First-principles data

When MgHf2Ir3 (space group P4/mmm, #123) is calculated with MACE-MPA-0 (machine-learned potential) (remark: doubtful: it relaxed to a cell whose proportions differ from the given one's by over 8%; without LO-TO splitting), the maximum zone-center phonon frequency (no LO-TO splitting) is 350 cm⁻¹. When Fe replacing Si in CsCl-type CoSi (1 in every 16 substituted) is calculated with PBEsol, the substitution energy is 0.36 eV. We ran rev-vdW-DF2 on an atomically thin sheet of ordered Sn0.5Ge0.5Se2 (space group P2_1/m, #11) (1L) and found that its formation energy per atom is -0.14 eV/atom. We ran vdW-DF-C09 on the (010) surface of W4Mo4Cr (space group Fmmm) (9.3 Å film) (remark: doubtful) and found that its D(E) averaged from about 0.2 eV below to about 0.2 eV above EF is 0.701 states/eV per atom. We ran PET-MAD-S 1.6 (machine-learned potential) on Sb substituting for Ta in TaMoN (space group P4/nmm) (1 in 8) and found that its substitution energy is 5.04 eV. When P replacing Te in PbTe2 (space group I4/mcm, #140) (1 in every 16 substituted) is calculated with r2SCAN, the D(E) averaged from about 0.4 eV below to about 0.4 eV above EF is 0.243 states/eV per atom. When the neutral Pt vacancy in MgPt2Si2 (space group C2/m, #12) (30-atom host supercell, chemical potentials taken from the elemental phases) is calculated with r2SCAN, the defect formation energy is 2.49 eV. When Al replacing Ge in CaLaPd4Ge2 (space group P-6m2, #187) (1 in every 8 substituted) is calculated with r2SCAN, the substitution energy is -0.38 eV. When Au4Ag4GaSn (space group C2) is calculated with PBEsol, the formation energy per atom is -0.09 eV/atom. When the neutral Zn vacancy (next to 6 Pt, 2 Rh and 4 Zn) in RhPt5Zn6 (space group P2/m, #10) (supercell size: 24 atoms) is calculated with r2SCAN, the average outward displacement of the defect's nearest neighbors is -0.028 angstrom and the maximum displacement of a host atom from its unrelaxed position is 0.077 angstrom. When the neutral Sc vacancy in Sc3PdGa5 (space group P31m, #157) (supercell size: 27 atoms) is calculated with PBEsol, the D(E) averaged from about 0.4 eV below to about 0.4 eV above EF is 0.384 states/eV per atom. When Pb replacing In (site 3 of 3) in NiIn6 (space group P4/mmm, #123) (1 in every 24 substituted) is calculated with PBEsol (remark: doubtful: the cells may differ in a second way, such as a distortion that only some of them made, so their differences needn't come from the stated change), the substitution energy is 0.20 eV.